TiN(100) with one Ti at 4.2 Å depth replaced by Ga by rev-vdW-DF2 → Δz of Ga from the topmost clean-surface atoms (positive outward) -4.29 Å, off-site relaxation distance of gallium 0.05 Å, d_min(Ga–N) 2.08 Å, Bader charge of the gallium atom 1.61 e, largest atomic displacement in the host lattice 0.05 Å